First-principles data

(101)-oriented L10 CrPt surface by DFT (r2SCAN) -> surface energy 2.07 J/m2
(100)-oriented TaNbTc$_2$ surface (Fm$\bar{3}$m) by DFT (r2SCAN) -> surface energy 3.23 J/m2
(001)-oriented LaPd$_2$Ga$_2$ surface (P4/nmm) by DFT (r2SCAN) -> surface energy 1.26 J/m2
(211)-oriented Be$_2$GeSiP$_4$ surface (I$\bar{4}$) by DFT (r2SCAN) -> surface energy 1.28 J/m2
LiMgH3 (R3c), (11-26) surface by DFT (r2SCAN) -> surface energy 0.65 J/m2
(105)-oriented tetragonal Mo$_2$N surface by DFT (r2SCAN) -> surface energy 2.42 J/m2
MnP-type NiSi (Pnma), (111) surface, no spin by DFT (r2SCAN) -> surface energy 1.81 J/m2
(10$\bar{1}$1)-oriented Hf$_3$Nb$_2$Ga$_3$ surface (P6$_3$/mcm) by DFT (r2SCAN) -> surface energy 2.33 J/m2